First-principles data

* tetragonal BaNiRhGe2 in I-4m2: TPSS volume 20.3 Å³/atom
* tetragonal ZrAlSe in P4/nmm: r2SCAN volume 19.9 Å³/atom
* zinc-blende BeSe in F-43m: PBEsol volume 16.9 Å³/atom
* rhombohedral In5NAs4 in R3m: GFN1-xTB (tight binding) volume 25.3 Å³/atom